First-principles data

We ran r2SCAN meta-GGA on In3Ga2P3As2 in Imm2 and found that its theoretical band gap is 0.79 eV.
We ran DFT-LDA on Ti4C3 in R3m and found that its theoretical band gap is 0.00 eV.
When ZnSnBr6 in R-3 is calculated with HSE06 hybrid DFT, the theoretical band gap is 1.79 eV.
When titanium orthosilicate in F-43m is calculated with PBEsol0, the theoretical band gap is 6.52 eV.